First-principles data

| Crystal | Symmetry | System | Method | Remark | Result |
|---|---|---|---|---|---|
| tetragonal AgNi2VS4 | P-42m | +1.2% uniaxial strain along [110] | optB86b-vdW | - | density of states within about 0.2 eV of the Fermi level 0.791 states/eV per atom; spin polarisation near the Fermi level -50.63 %; largest spin moment on one atom 0.533 μB |
| cubic NbAl | Fd-3m | on the lattice of WAl | DFT-r2SCAN | - | density of states within about 0.2 eV of the Fermi level 0.712 states/eV per atom; mean Fermi velocity 4.218 10⁵ m/s |
| rhombohedral PbSi3Ge4 | R3m | - | MVS | - | density of states within about 0.2 eV of the Fermi level 0.075 states/eV per atom |
| Hf2CS | R3m | - | DFT (LDA) | doubtful: the average over energy may be far from the value at the Fermi level itself, and can even change the other way | density of states within about 0.2 eV of the Fermi level 0.101 states/eV per atom |
| Nb2Al3 | P4/m | on the lattice of Zr2Al3 | rSCAN | - | density of states within about 0.2 eV of the Fermi level 0.532 states/eV per atom |
| cubic TaRhCo4 | F-43m | - | optB86b-vdW | - | density of states within about 0.2 eV of the Fermi level 1.656 states/eV per atom; spin polarisation near the Fermi level -62.80 %; largest spin moment on one atom 1.306 μB |
| V2Al | Cmcm | - | SCAN+rVV10 | - | density of states within about 0.2 eV of the Fermi level 0.835 states/eV per atom |
| YCoZnAl2 | I4mm | - | DFT-PBEsol | - | density of states within about 0.2 eV of the Fermi level 0.782 states/eV per atom; shear modulus (Hill average) 31.94 GPa; Young's modulus (Hill average) 86.62 GPa; elastic constant C11 122.9 GPa; elastic constant C12 87.06 GPa; elastic constant C13 86.37 GPa |
| CuAuSn | I4/mmm | +0.5% biaxial strain in the (001) plane | DFT-r2SCAN | - | density of states within about 0.2 eV of the Fermi level 0.284 states/eV per atom; energy relative to the unstrained cell 0.290 meV/atom; mean in-plane stress, positive in tension 0.453 GPa |
| hexagonal ZrAgSi | P-6m2 | - | DFT-r2SCAN | - | density of states within about 0.2 eV of the Fermi level 0.497 states/eV per atom; mean Fermi velocity 2.910 10⁵ m/s; Drude plasma energy (mean over directions) 2.600 eV; Drude plasma energy (in the basal plane) 2.288 eV; Drude plasma energy (along c) 3.133 eV; resistivity times mean free path, ρλ (mean over directions) 22.41 10⁻¹⁶ Ω m² |
| ZrGe | Cmcm | +1.5% biaxial strain in the (001) plane | DFT-r2SCAN | - | density of states within about 0.2 eV of the Fermi level 0.337 states/eV per atom; mean Fermi velocity 4.406 10⁵ m/s; energy relative to the unstrained cell 5.970 meV/atom; mean in-plane stress, positive in tension 3.341 GPa |
| tetragonal SrMg2PtZn | I4mm | - | DFT-r2SCAN | - | density of states within about 0.2 eV of the Fermi level 0.448 states/eV per atom; Drude plasma energy (mean over directions) 5.124 eV; Drude plasma energy (in the basal plane) 5.079 eV; Drude plasma energy (along c) 5.214 eV; resistivity times mean free path, ρλ (mean over directions) 14.45 10⁻¹⁶ Ω m²; resistivity times mean free path, ρλ (in the basal plane) 14.38 10⁻¹⁶ Ω m² |